{"compound": "gaseous InMe(OH2)", "system": "name: aqua(methyl)indium", "method": "ωB97M-V//ωB97X-D3(BJ)", "In 5p contribution to the orbital occupied by the extra electron in the fragmented anion [%]": 97, "spatial extent (rms radius) of the excess-electron orbital in the fragmented anion [angstrom]": 2.8}
{"compound": "SiGe (space group F-43m) doped with Sb to 1.5×10²¹ cm⁻³ (6.25% substitution of Ge)", "system": "long-range-ordered alloy, regularly spaced neutral dopants, constrained to the pristine r2SCAN cell", "method": "r²SCAN", "remark": "the same calculation in HSE06 missed its lab check", "relative change in optical effective mass due to spin-orbit coupling for the undoped host with rigid bands at the same electron density [%]": 0.0}
{"compound": "single ruthenium adatom on Cu(100) whose surface layer is a quarter Si", "method": "transition-state theory on RPBE with r2SCAN+rVV10's prefactor", "remark": "not checked against measurements; the adatom is metastable, as it's lower once it enters or rearranges the surface; functionals disagree on its spin; the added element's arrangement is assumed", "single-path hopping rate in the most favorable direction at 25 °C [s⁻¹]": 7.6e-11, "single-path hopping rate in the most favorable direction at 100 °C [s⁻¹]": 2.8e-06, "single-path hopping rate in the most favorable direction at 250 °C [s⁻¹]": 0.46, "single-path hopping rate in the most favorable direction at 400 °C [s⁻¹]": 350}
{"compound": "Al₇N₈Sc", "space_group": "Cm, no. 8", "system": "Co-for-Al substitution (CoAl), ordered-alloy cell, site 2a, N coordination number 4, mean interatomic distance to these N atoms 1.91 Å", "method": "r2SCAN with HSE06 band edges", "remark": "the carriers may be the host's own; a charge may not be stable; this method missed its lab check", "highest thermodynamically stable charge state [e]": 2}
{"compound": "the gas-phase reaction IrCp(CO)(PF3) → IrCp(PF3) + CO", "method": "a collision-limit estimate on PBE0-D3(BJ)", "remark": "not checked against measurements", "log10 of the upper-bound first-order rate constant (s⁻¹) in the high-pressure limit at 200 °C": -15.3, "log10 of the upper-bound first-order rate constant (s⁻¹) in the high-pressure limit at 300 °C": -9.4, "log10 of the upper-bound first-order rate constant (s⁻¹) in the high-pressure limit at 400 °C": -5.2}
{"compound": "C–Al pair (neutral atoms, isolated)", "system": "lowest-energy electronic solution found", "method": "scalar-relativistic r2SCAN", "energy of the HOMO with the atoms 0.3 Å apart [eV]": -7.28, "energy of the HOMO with the atoms 0.35 Å apart [eV]": -6.66, "energy of the HOMO with the atoms 0.4 Å apart [eV]": -6.59, "energy of the HOMO with the atoms 0.45 Å apart [eV]": -6.63, "energy of the HOMO with the atoms 0.5 Å apart [eV]": -6.81, "energy of the HOMO with the atoms 0.6 Å apart [eV]": -6.96}
{"compound": "Ti", "space_group": "P6₃/mmc, no. 194", "system": "interstitial F (Fᵢ), ground-state site, F–Ti coordination number 6, fluorine uptake from HF with H₂ evolution", "method": "RPBE on rescaled r2SCAN geometries", "remark": "not checked against measurements", "dissolution energy neglecting zero-point vibrations [eV]": -0.37, "impurity solution energy after r2SCAN zero-point correction [eV]": -0.42}
{"compound": "hexagonal La2O3", "space_group": "P-3m1", "system": "interstitial H, charge +1, Cs symmetry, atom: the defect's H, with 1 O and 3 La as neighbours", "method": "r²SCAN", "remark": "the structure may be metastable in r2SCAN", "d(H···O) to the closest acceptor that O–H points towards [angstrom]": 2, "donor–acceptor distance d(O···O) for the closest acceptor faced by O–H [angstrom]": 2.95, "angle at H between the donor O and the nearest acceptor (O) that the O-H group faces [degrees]": 164}
{"compound": "atomic N(ads) layer on ZrSi₂(021) (Si-term., c < a < b)", "system": "supercell area of 0.92 nm²", "method": "harmonic free energies on optB88-vdW//rev-vdW-DF2", "remark": "not checked against measurements; rough, and ignores reactions; a lower bound, as no denser layer was counted", "equilibrium coverage at 200 °C and 10 Pa N₂ [per nm²]": 18.6, "equilibrium coverage at 300 °C and 10 Pa N₂ [per nm²]": 18.6, "equilibrium coverage at 400 °C and 10 Pa N₂ [per nm²]": 18.6}
{"compound": "Ru(0001) + 1.0 F nm⁻² (terrace)", "system": "etch step *RuO2F + *F → RuO2F2(g) (the Ru is an adatom, and takes F from the terrace), 1.01 nm² supercell", "method": "RPBE//r2SCAN+rVV10", "remark": "not checked against measurements; a structure isn't fully relaxed", "E_rxn to the adsorbed product (lowest-energy configuration found) [eV]": 0.39, "E_des (from the most stable adsorbed form found) [eV]": 2.85}
{"compound": "Si–Si bond cleavage in the silicon cluster model Si(SiH₃)F₂-SiH₃ by HF and H₃O⁺ in aqueous solution", "system": "3 additional explicit water molecules, 1 M preassociated etchant, associative pathway", "method": "ωB97M-V/C-PCM//B3LYP-D4", "remark": "this method missed its lab check", "effective activation Gibbs energy at 25 °C (maximum rise above the lowest preceding minimum, reactants included) [kJ mol⁻¹]": 141.4, "log₁₀(k_TST/s⁻¹) per bond (25 °C, [preassociated etchant] = 1 M)": -12.0}
{"compound": "O-vacancy defect in amorphous Ga₂O₃", "system": "electron chemical potential at the CBM, ½O₂ as the reservoir", "method": "HISS", "remark": "a learned potential made the glass; not checked against measurements", "standard deviation among samples of the sum E_f(most stable site) + long-range E_m, charge +2 [eV]": 0.29}
{"compound": "non-crystalline Al₂O₃ with 7.2 surface OH groups per square nanometer", "system": "MoCl5 adsorbed on a full inhibitor layer of HCOOH (bound by HCOOH + OH* → CHO2* + H2O; 4.5 per nm²), 1.11 nm² supercell, gas pressure 10 Pa", "method": "transition-state theory on HSE06-D3(BJ)//r2SCAN+rVV10", "remark": "not checked against measurements; one patch of a glass that a learned potential made; the slab has a lower form; with estimated vibrations", "log10 of the equilibrium fractional coverage by the intact molecule at 400 °C, ignoring reactions": -3.7}
{"compound": "monoclinic O₂Zr", "space_group": "P2₁/c, no. 14", "system": "Mn interstitial migration, path: the lowest for long-range travel along one line, charge +3", "method": "GGA-PBEsol", "remark": "a rival form or path lies close; not checked against measurements", "activation volume for migration (positive when the barrier increases with pressure) [Å^3]": 6.3}
{"compound": "the reaction Ni(CO)4* → Ni(CO)3* + CO* on Al/Ni-terminated NiAl(110) precovered with 12.8 Al per nm²", "system": "0.94 nm² cell", "method": "optB88-vdW//rev-vdW-DF2", "remark": "the same calculation in rev-vdW-DF2 missed its lab check on clean surfaces' barriers; the saddle has no imaginary mode on a rigid slab; the surface itself rearranges; it binds differently on the clean surface", "change in transition-state energy from the clean surface, with both energies relative to the gas [eV]": -0.09}
{"compound": "gas-phase reaction Zr(NMe2)3(OH) → Zr(NMe2)2(OH) + NMe2", "method": "PBE0-D3(BJ)", "interatomic distance from zirconium to the nitrogen atom of the leaving ligand in the reactant [angstrom]": 2.043, "total Wiberg-Mayer bond order to the dissociating ligand": 0.95, "relaxed stretching force constant of the bond being broken [N/m]": 277, "net Bader charge on the leaving group in the reactant [e]": -0.59, "D_e (frozen fragment geometries) [kJ mol⁻¹]": 389}